## Si⁰→Si³⁺→O jump of boron in Si(001)/SiO$_{2}$ interface model A with net charge +1 (entry 5: Si-Si distance 2.33 Å, Si-O-Si angle 131°)
r²SCAN (CP2K, relaxed, arrangements: 3) results
energy difference for the hop (final minus initial): 0.230 eV

## Si diffusion via Si⁰-Si⁺-O at the SiO$_{2}$/Si(110) interface (model A, entry 9, d(Si-Si) = 2.43 Å, ∠Si-O-Si = 135°)
r²SCAN (VASP, on a learned potential's structure) results
energy difference for the hop (final minus initial): -0.680 eV

## H hopping along Si⁰-Si²⁺-O at a Si(001)/SiO2 interface, model A (entry 30: Si-Si 2.39 Å, Si-O-Si 141°) at +1.0% strain with charge +1
HSE06 (VASP, on relaxed structures, arrangements: 3, cutoff ev: 600, fock grid: Normal, force limit: 0.02, mesh: 3) results
energy difference for the hop (final minus initial): 0.140 eV

## O hopping along Si⁰-Si¹⁺-O at a Si(111)/SiO2 interface, model E (entry 21: Si-Si 2.38 Å, Si-O-Si 127°) at -1.5% strain with charge +1
HSE06 (CP2K, on relaxed structures, mesh: 1) results
energy difference for the hop (final minus initial): 5.26 eV

## amorphous SiO$_{2}$ cell of charge +1 with a single oxygen vacancy and As migrating via Si³⁺–O–Si⁴⁺ (crossing no. 4, θ(Si–O–Si) = 119°)
HSE06 (VASP, on relaxed structures, arrangements: 3, mesh: 1, relaxer: hse06) results
energy difference for the hop (final minus initial): 0.440 eV